First-principles data

With PBEsol, we obtain for a (010)-oriented surface of SrAgVTe3 (strontium silver vanadium telluride) (P21/m, No. 11) (4.2 Å thick film) a mean distance to the nearest neighbour of 2.745 Å, a distance between the film's outermost nuclei of 3.422 Å and a shortest distance between two atoms of 2.598 Å.
Calculations on a neutral P vacancy in ZrCo4P2 (zirconium cobalt phosphide) (P42/mnm, No. 136) (simulation box of 28 atoms) with PBEsol yield a density of states within about 0.4 eV of the Fermi level of 1.080 states/eV per atom, a spin polarisation near the Fermi level of -14.00 %, a net spin moment of the cell of 8.087 μB and a largest spin moment on one atom of 0.819 μB.
Calculations on the (110) surface of Cs2TlMnCl6 (Fm-3m) (7.5 Å film) with r2SCAN yield a computed band gap of 0.48 eV.
Calculations on a sheet of VS2 (Cmce) (3 layers) with mBEEF yield a net magnetic moment of 0.33 μB per atom.
Calculations on a (10-10)-oriented surface of Zn3Se2Te (P63mc, No. 186) (3.5 Å thick film) with LDA yield an electron affinity of 3.33 eV.
With LDA, we obtain for substitutional P on the Se site (site 2 of 5) in a sheet of W2Mo3Se10 (tungsten molybdenum selenide) (on 1 of 20 sublattice sites) a computed widest gap near the Fermi level of 1.161 eV and a computed gap between filled and empty levels of 0.051 eV.
Calculations on Ca2Ti2S5O (Fmm2) with MACE-MPA-0 (machine-learned potential) yield a highest zone-centre vibration of the computed cell of 492.6 cm⁻¹.
With GW (G0W0 from r²SCAN), we obtain for a (11-20)-oriented surface of Ca2AsI (R-3m, No. 166) (4.3 Å thick film) a computed smallest direct gap of 3.169 eV.
Calculations on a (100)-oriented surface of Ga5P4As (I-4m2, No. 119) (3.9 Å thick film) with HSE06 yield a surface energy of 0.62 J/m².
Calculations on a neutral Ge vacancy in Ba9Ge4O (C2/m) (28-atom cell) with PBEsol (remark: doubtful: it relaxed to a cell whose proportions differ from the given one's by over 8%) yield a density of states within about 0.4 eV of the Fermi level of 0.550 states/eV per atom.
With CAM-B3LYP, we obtain for Ba2Cu2SSe2 (C2/m, No. 12) a computed widest gap near the Fermi level of 4.768 eV and a computed gap between filled and empty levels of 4.768 eV.
With LDA, we obtain for the (010) surface of Zr2NiS4 (Cm) (3.6 Å film) an ionization potential of 5.30 eV.
With HSE06, we obtain for a neutral Rh vacancy in ScRh3B4 (scandium rhodium boride) (P63/m, No. 176) (simulation box of 32 atoms) a density of states within about 0.4 eV of the Fermi level of 0.174 states/eV per atom.
Calculations on Ti3VFe4 (P4/mmm) with r²SCAN+rVV10 (remark: doubtful) yield a density of states within about 0.4 eV of the Fermi level of 0.646 states/eV per atom, a spin polarisation near the Fermi level of -0.94 % and a largest spin moment on one atom of 2.292 μB.
With PBEsol, we obtain for a neutral Au vacancy (7-fold site) in Au4In2Sb (gold indium antimonide) (P21/m, No. 11) (relative to the pure elements, supercell of 28 atoms) a formation energy of 0.76 eV.
Calculations on Pt substituting for Zn in Cu2ZnSnS4 (I-42m) (1 in 4) with HSE06 (remark: doubtful: a missing or small moment may come from starting with too little spin, or none) yield a computed widest gap near the Fermi level of 0.365 eV, a computed gap between filled and empty levels of 0.000 eV, a net spin moment of the cell of 0.000 μB and a largest spin moment on one atom of 0.000 μB.